{"compound": "Mg7Pd2Zn2", "space_group": "C2/m", "method": "r2SCAN", "D(E_F) [per eV per atom]": 0.28}
{"compound": "Y2ScCu3", "space_group": "P4/mmm", "method": "r2SCAN", "D(E_F) [per eV per atom]": 0.57}
{"compound": "La5Se5S", "space_group": "C2/m", "method": "r2SCAN+rVV10", "D(E_F) [per eV per atom]": 0.38}
{"compound": "fcc PuH2", "method": "r2SCAN", "D(E_F) [per eV per atom]": 0.016}